Task: estimate the r2SCAN result for a dilute B solute in Mo₂Ti₂C₃ [#12].
Answer: heat of solution of boron on the carbon sublattice -0.25 eV, solution energy of B on the C site at saturation 0.87 eV and volume change per B atom substituting for C 1.7 Å^3

Task: estimate the r2SCAN result for a dilute B solute in Ti3SiC2 [P63/mmc].
Answer: heat of solution of boron on the carbon sublattice 0.16 eV, solution energy of B on the C site at saturation 1.35 eV and volume change per B atom substituting for C 2.6 Å^3

Q: What does r2SCAN give for a dilute B solute in ScC [#62]?
A: The heat of solution of boron on the carbon sublattice is 0.16 eV, the solution energy of B on the C site at saturation is 1.33 eV and the volume change per B atom substituting for C is 4.0 Å^3.

Task: estimate the r2SCAN result for a dilute B solute in Ta₂HfC₂ [#71].
Answer: heat of solution of boron on the carbon sublattice -0.98 eV, solution energy of B on the C site at saturation 0.53 eV and volume change per B atom substituting for C 3.0 Å^3